## reaction Ir(EtCp)(cod)* → Ir(cyclo[C(CHCH3)CHCHCHCH])(cod)* + H* on Ir(111) precovered with 3.7 CO per nm², 1.61 nm² cell, cod: 1,5-cyclooctadiene
rev-vdW-DF2 results
C-H distance in the transition state (breaking bond): 1.45 Å
magnitude of the transition state's imaginary frequency (rigid slab): 765 cm-1
net Bader charge on the adsorbate in the transition state: 0.40 e
zero-point correction to the forward barrier: -0.10 eV

## reaction Hf(N(CH3)2)3(Cp)* → Hf(CH3NCH2)(N(CH3)2)2(Cp)* + H* on Hf/N-terminated HfN(100)
rev-vdW-DF2 results
C-H distance in the transition state (breaking bond): 1.75 Å
magnitude of the transition state's imaginary frequency (rigid slab): 987 cm-1
net Bader charge on the adsorbate in the transition state: -1.15 e
zero-point correction to the forward barrier: -0.20 eV